Calculations on SiH2Cl2* → SiHCl2* + H* on Ir(111) with optB88-vdW//rev-vdW-DF2 (remark: the same calculation in rev-vdW-DF2 missed its lab check; it probably has a faster way to split; no saddle, as the path falls straight to the products; a reactant or product has no intact minimum) yield a highest energy on the proposed pathway, relative to the vapor-phase reactant of -1.13 eV. Calculations on the surface reaction Al(C2H5)2I_ads → Al(C2H5)2_ads + I_ads on Al3Sc(111), Al/Sc termination with r²SCAN+rVV10//rev-vdW-DF2 (remark: the same calculation in rev-vdW-DF2 missed its lab check; no saddle, as the path falls straight to the products) yield a highest energy on the proposed pathway, relative to the vapor-phase reactant of -2.00 eV. With rev-vdW-DF2, we obtain for the reaction AlH(CH3)Cl* → Al(CH3)Cl* + H* on Al/Ir-terminated IrAl(110) (remark: this method missed its lab check; no saddle was found on the path) a highest energy on the proposed pathway, relative to the vapor-phase reactant of -2.85 eV. Calculations on H loss from SiH2I2* to form SiHI2* and H* on the Si-terminated (111) facet of C54-type TiSi2 already bearing 17.6 Ti adatoms per nm² (slab cell with a surface area of 1.36 nm²) with r²SCAN+rVV10//rev-vdW-DF2 (remark: the same calculation in rev-vdW-DF2 missed its lab check on clean surfaces' barriers; no saddle, as the path falls straight to the products; a reactant or product has no intact minimum; further bonds break past the saddle) yield a highest energy on the proposed pathway, relative to the vapor-phase reactant of -4.66 eV.